Calculated properties

compound & system & functional & remark & result \\
\hline
amorphous Ga-Zn mixed oxide with a molar Ga-to-Zn ratio of 5:1 & Ga atom (bonded to 5 O and 1 H; to 5 O without the defect; 1.73 Å from the defect) at interstitial H (charge -1; as H on metal; nearest metals Zn at 1.7 Å, Ga at 1.7 Å, Zn at 2.8 Å, Ga at 3.1 Å and Ga at 3.1 Å) & HSE06 on r²SCAN geometries & such values missed their lab check; a learned potential made the glass; usually not the lowest form at this charge & C_Q(⁷¹Ga) -6.0 MHz \\
amorphous Ga-Zn mixed oxide with a molar Ga-to-Zn ratio of 1:1 & Ga atom (bonded to 4 O; 3.87 Å from the defect) at interstitial H (charge -1; as a hydroxyl; nearest metals Zn at 2.6 Å, Ga at 2.6 Å, Zn at 2.7 Å, Zn at 2.8 Å and Ga at 2.9 Å) & HSE06 on r²SCAN geometries & such values missed their lab check; a learned potential made the glass; metals trap two of the electrons & C_Q(⁷¹Ga) 25.4 MHz \\
a-In–Ga–Zn–O with cation ratio In:Ga:Zn = 1:2:1 & Ga atom (bonded to 4 O; 3.22 Å from the defect) at interstitial H (charge -1; as H on metal; nearest metals Ga at 1.6 Å, Zn at 2.1 Å, In at 2.8 Å, Zn at 3.0 Å and Zn at 3.2 Å) & LAK on r²SCAN geometries & such values missed their lab check; a learned potential made the glass; usually not the lowest form at this charge & C_Q(⁷¹Ga) -22.1 MHz \\
a-In–Ga–Zn–O with cation ratio In:Ga:Zn = 1:4:1 & Ga atom (bonded to 4 O; 3.82 Å from the defect) at an O vacancy (charge 0; the missing O was bonded to 1 In, 1 Ga and 1 Zn; nearest metals Ga at 1.5 Å, In at 1.8 Å, Zn at 2.5 Å, Ga at 3.3 Å and Ga at 3.5 Å) & LAK on r²SCAN geometries & such values missed their lab check; a learned potential made the glass & C_Q(⁷¹Ga) 23.6 MHz \\
amorphous In-Ga oxide (In:Ga = 1:5) & Ga atom (neighbours O at 1.86, 1.86 and 1.87 Å; H at 1.55 Å; nearest metal Ga at 3.23 Å; 1.55 Å from the defect) at an O vacancy holding one H (charge +1; as H on metal; the missing O was bonded to 1 In and 2 Ga; nearest metals Ga at 1.7 Å, In at 2.2 Å, Ga at 2.8 Å, Ga at 3.0 Å and Ga at 3.3 Å) & HSE06 on r²SCAN geometries & such values missed their lab check; a learned potential made the glass; includes a lasting rearrangement of the glass; the sign means little, as η is near 1 & C_Q(⁷¹Ga) -28.8 MHz; EFG asymmetry parameter η 0.94 \\
amorphous Ga-Zn mixed oxide with a molar Ga-to-Zn ratio of 1:2 & Ga atom (bonded to 4 O at 1.83 to 1.92 Å), defect-free, quenched sample 7 & r²SCAN with semicore states & such values missed their lab check; a learned potential made the glass & C_Q(⁷¹Ga) 17.6 MHz \\
amorphous Ga-Zn mixed oxide with a molar Ga-to-Zn ratio of 2:1 & Ga atom (bonded to 4 O; 3.05 Å from the defect) at an O vacancy (charge +2; the missing O was bonded to 2 Ga and 1 Zn; nearest metals Zn at 2.6 Å, Zn at 3.0 Å, Ga at 3.1 Å, Ga at 3.2 Å and Ga at 3.6 Å) & r2SCAN & such values missed their lab check; a learned potential made the glass & C_Q(⁷¹Ga) 32.7 MHz; EFG asymmetry parameter η 0.25 \\
amorphous Ga2O3 & Ga atom (neighbours O at 1.84, 1.88 and 1.98 Å; H at 1.61 and 1.78 Å; nearest metal Ga at 3.06 Å; 1.58 Å from the defect) at an O vacancy holding two H (charge 0; as two H on metals; the missing O was bonded to 3 Ga; nearest metals Ga at 1.6 Å, Ga at 2.0 Å, Ga at 2.1 Å, Ga at 3.0 Å and Ga at 3.6 Å) & r2SCAN & such values missed their lab check; a learned potential made the glass & C_Q(⁷¹Ga) -14.5 MHz; EFG asymmetry parameter η 0.70 \\